Calculated properties

Formula  System  Method  Remark  Result
otherwise clean Ge(001)-2×1 under +1.5% in-plane strain  reaction H* + H* → H2(g) (recombinative desorption) at neighbouring atoms of two dimers in one row (Ge-H and Ge-H), in-plane supercell area 2.64 nm²  transition-state theory on RPBE//r²SCAN+rVV10  r2SCAN+rVV10 missed its lab check on barriers  log10 of the rate constant of crossing the barrier in s⁻¹ (300 °C) 2.3; log10 of the rate constant of crossing the barrier in s⁻¹ (400 °C) 3.9; log10 of the rate constant of crossing the barrier in s⁻¹ (500 °C) 5.1
amorphous GaZnO_x (Ga/Zn = 1/2)  Ga atom (neighbours O at 1.80, 1.87, 1.88 and 1.88 Å; nearest metal Zn at 2.99 Å; 4.92 Å from the defect) at an O vacancy (charge +1; the missing O was bonded to 3 Ga; nearest metals Ga at 1.6 Å, Ga at 1.9 Å, Ga at 2.4 Å, Zn at 3.5 Å and Zn at 3.7 Å)  HSE06 on r²SCAN geometries  not checked against measurements; a learned potential made the glass; this method's Ga and In couplings were 30 to 70% too small in two measured radicals; the isotropic part lacks core polarization; this form is never the stable one in HSE06  isotropic ⁶⁹Ga hyperfine coupling 31.6 MHz; principal ⁶⁹Ga hyperfine value (smallest in size) 28.8 MHz; principal ⁶⁹Ga hyperfine value (middle in size) 28.9 MHz; principal ⁶⁹Ga hyperfine value (largest in size) 37.1 MHz
OH-terminated α-cristobalite SiO2(101) bearing 4.9 single Si–OH groups per square nanometer  surface O atom (bonded to H and Si, and to Hf of the adsorbate; 0.2 Å below the adsorbate-free surface's top heavy atom) beside the adsorbed product of the step O-Hf(MeCp)2(OMe)* + O3 → O-Hf(MeCp)(OMe)(MeCpO3)* (earlier: Hf(MeCp)2Me(OMe) binds at O-H and loses Me as CH4), at a coverage of 0.61/nm²  r²SCAN+rVV10  the product may have lower forms  bond length O-H 0.97 Å; bond length O-Si 1.66 Å; bond length O-Hf (to the adsorbate) 2.68 Å
M-phase (P21/c) ZrO2 (-111) film with 5 layers of metal ions and vacuum on both sides  2 F in place of one O, substitution density 1 per 44 Å² on each surface  r²SCAN+rVV10  not checked against measurements  mean bond length of F bound to 1 cation (at the surface) 2.07 Å; mean Bader charge of F bound to 1 cation (at the surface) -0.78 e; mean bond length of F bound to 2 cations (at the surface) 2.15 Å; mean Bader charge of F bound to 2 cations (at the surface) -0.77 e; mean bond length of O bound to 3 cations (at the surface) 2.14 Å; mean Bader charge of O bound to 3 cations (at the surface) -1.31 e
Si(111) with an on-top H monolayer (one per top Si) in which Br replaces H at an areal density of 5.2 nm⁻²  recoil ejection of Br from the surface, outermost Br atom with 1 Br-Si bond to the surface, recoil along the outward surface normal, 1.15 nm² cell, 0 K  RPBE on r²SCAN geometries  the same calculation in r2SCAN missed its lab check on differences between elements' cohesive energies  frozen-atom removal energy (to take neutral Br far away with every atom frozen) 3.11 eV
the reaction AlClI* → AlI* + Cl* on Al-terminated γ-TiAl(110)  -  harmonic transition-state theory on optB88-vdW//rev-vdW-DF2  the same calculation in rev-vdW-DF2 missed its lab check on barriers  log10 of the forward rate constant in s⁻¹ (200 °C) 9.2; log10 of the forward rate constant in s⁻¹ (300 °C) 9.8; log10 of the forward rate constant in s⁻¹ (400 °C) 10.2; log10 of the backward rate constant in s⁻¹ (300 °C, per site at unit coverages) 11.8
gas-phase reaction Cu(hfac)2(OH2) → Cu(hfac)2 + H2O  hfac: hexafluoroacetylacetonato  ωB97M(2)//PBE0-D3(BJ)  this method missed its lab check  bond dissociation enthalpy at 298 K 34.9 kJ/mol
the reaction Ru(C2H5)Cp(CO)2* → Ru(CH3CH)Cp(CO)2* + H* on Ru(0001) precovered with 3.8 NH per nm²  1.59 nm² cell  r²SCAN+rVV10//rev-vdW-DF2  the same calculation in rev-vdW-DF2 missed its lab check on clean surfaces' barriers  activation barrier from the adsorbed reactant 0.61 eV; energy of the transition state relative to the gas-phase reactant -2.14 eV; energy of the transition state less that on the clean surface, both relative to the gas 0.92 eV
cleavage of the Si–Ge bond by HF in water for the SiH(GeH3)F-GeH3 cluster model of SiGe  3 additional explicit water molecules, 1 M etchant, associative mechanism  r²SCAN-D4/SMD//B3LYP-D4  this method missed its lab check; the change with temperature is unreliable; ωB97M-V's barriers for Ge and SiGe are far above those from measured etch rates  log10 of the Eyring rate per bond in s⁻¹ (80 °C, 1 mol/L of etchant) -0.5
AlN(10-10), with one OH on each top Al and one H on each top N, after adsorbing 8.6 HCl per nm²  removal of one surface atom as AlCl3(g), 0.93 nm² slab cell  RPBE//r²SCAN+rVV10  not checked against measurements; a rebuilt layer, which a real surface needn't reach; an upper bound; the starting surface has a lower form  removal energy (at the easiest site found, with any ligands taken from the surface) 1.03 eV
SiCl3/TiSi2(021) adsorption system (C49 phase, Si outermost layer, axes ordered a < c < b)  -  RPBE//rev-vdW-DF2  the same calculation in rev-vdW-DF2 missed its lab check  formation energy (against HCl(g), SiH4(g) and H2(g)) -2.14 eV
β-Si3N4(0001) with 6.0 F and 6.0 NH per nm²  ligand transfer F* + SiCl4 → Cl* + SiFCl3, which hands Cl to a top Si atom (originally bonded to 3 N and 1 F), 1.50 nm² cell  transition-state theory on ωB97M-V//r²SCAN+rVV10 with a CCSD(T) cluster correction  r2SCAN+rVV10 missed its lab check on barriers  log10 of the rate of crossing the barrier in s⁻¹ (from the gas at 1 Torr, per free site, 150 °C) -25.4; log10 of the rate of crossing the barrier in s⁻¹ (from the gas at 1 Torr, per free site, 250 °C) -20.3; log10 of the rate of crossing the barrier in s⁻¹ (from the gas at 1 Torr, per free site, 350 °C) -16.9; log10 of the rate constant of crossing the barrier in s⁻¹ (from the adsorbed state, 150 °C) -18.6; log10 of the rate constant of crossing the barrier in s⁻¹ (from the adsorbed state, 250 °C) -12.9; log10 of the rate constant of crossing the barrier in s⁻¹ (from the adsorbed state, 350 °C) -8.9
reaction MoCp2Cl2* + Si* → MoCp2Cl* + SiCl* on Mo(110)  -  r²SCAN+rVV10//rev-vdW-DF2  this method puts whole depositions too far uphill  reaction energy (each species adsorbed separately) -2.56 eV
cadmoselite (cadmium(II) selenide)  substitutional tin impurity at the selenium site  r²SCAN+rVV10 with HSE06 band edges  spin-orbit coupling matters here, and is left out  transition level above valence band (+2/+1) 0.60 eV; transition level below conduction band (+2/+1) 0.98 eV; transition level above valence band (+1/0) 0.94 eV; transition level below conduction band (+1/0) 0.64 eV; transition level above valence band (0/-1) 1.44 eV; transition level below conduction band (0/-1) 0.15 eV
P42/nmc tetragonal Hf0.5Zr0.5O2, Ga on 12.5% of cation sites, compensating O vacancies on 3.12% of O sites  Hf14Zr14Ga4O62 SQS supercell, one configuration, matched to the polar phase's (001) plane at +2% biaxial strain, own lowest-energy orientation  r²SCAN+rVV10  the tetragonal cell is distorted, and is tetragonal only on average  effective coordination number of O 3.0; mean bond length of O 2.096 Å
bare Cu(111)  pentakis(dimethylamido)tantalum adsorbed on a full inhibitor layer of butanethiol (bound by BuSH → C4H9S* + ½ H2; 6.1 per nm²), less one molecule per cell,, 1.48 nm² cell  rev-vdW-DF2//r²SCAN+rVV10  not checked against measurements  molecular adsorption energy (negative if bound) -0.49 eV